HSE06 gives a pair made of a W-on-Hf substitution and a La-on-Hf substitution in monoclinic hafnium oxide (charge -1, spin 1, about C1 symmetry, nucleus: O with 1 W at 2.00 Å, 1 Hf at 2.03 Å and 1 La at 2.41 Å, 2.0 Å from the atom with the most spin) a ¹⁷O A_iso of 0.24 MHz, an axial component of the ¹⁷O hyperfine tensor, (A∥ − A_iso)/2 of -2.62 MHz, a ¹⁷O C_Q of -3.09 MHz, a quadrupolar asymmetry parameter η_Q of 0.49, an atomic spin population (Voronoi partitioning) of 0.065 electrons and a net p-electron spin within the atom's projector augmented-wave sphere of 0.017 electrons. HSE06 predicts that an Ir-on-Al substitution in α-alumina (charge +2, spin 1, about C1 symmetry, nucleus: O with 3 Al at 1.93 to 2.11 Å and 1 Ir at 1.94 Å, 1.94 Å from the atom with the most spin) has a ¹⁷O A_iso of -3.55 MHz, an axial component of the ¹⁷O hyperfine tensor, (A∥ − A_iso)/2 of 5.00 MHz, a ¹⁷O C_Q of -4.17 MHz, a quadrupolar asymmetry parameter η_Q of 0.65, an atomic spin population (Voronoi partitioning) of 0.103 electrons and a local s-channel spin population (PAW-sphere projection) of 0.001 electrons.